formula & symmetry & theory & computed minimum direct band gap [eV] & computed band gap including spin-orbit coupling [eV] \\
\hline
Na$_2$SrUF$_8$ & I$\bar{4}$m2 & r2SCAN+U & 1.93 & 1.73 \\
LiClO$_4$·3H$_2$O & P6$_3$mc & HSE06 & 7.75 & 7.75 \\